Calculated properties

At the level of a mean-field microkinetic model on rev-vdW-DF2 (worse than guessing on published processes), thermal ALD of Ni on Ni(111) from Ni(Me-amd)2, then Al(CH3)3 (doses: 10 Pa for 2 s then 100 Pa for 10 s, with 5 s purges, Me-amd: N,N'-dimethylacetamidinate) (remark: this model missed its lab check; the model has no sink for the precursor's carbon, so any that stays limits growth; no growth of Ni, with solid C favoured; that may be false, as this functional puts deposition too far uphill; the co-reactant alone keeps depositing its own metal) shows a net Ni growth per cycle (200 °C) of 0.00 atoms/nm².
At the level of a mean-field microkinetic model on optB88-vdW//rev-vdW-DF2 (worse than guessing on published processes), thermal ALD growth of NiSi on Ni,Si-terminated NiSi (010) (b < a < c) with Ni(CO)4 as the first reactant and SiH3N(CH3)2 as the second (doses: 10 Pa for 2 s then 100 Pa for 10 s, with 5 s purges) (remark: this model missed its lab check; growth from the precursor alone may be false; the model has no sink for the precursor's carbon, so any that stays limits growth; saturation is unsure, as dense layers rebuild the surface; unlimited, CVD-like growth from an endless supply of gas, off the film's composition, with solid C favoured; not yet steady) shows a net Ni growth per cycle (200 °C) of 2.2 atoms/nm² and a net Si growth per cycle (200 °C) of 4.5 atoms/nm².